CaCuP (P63/mmc) by r2SCAN -> ΔEf -1.00 eV per atom
SbTeBr (No. 62) by r2SCAN+rVV10 -> ΔEf -0.38 eV per atom
CuGa2AsSe2 (I-4m2) by r2SCAN+rVV10 -> ΔEf -0.51 eV per atom
In2Hg3Te6 (No. 5) by r2SCAN+rVV10 -> ΔEf -0.30 eV per atom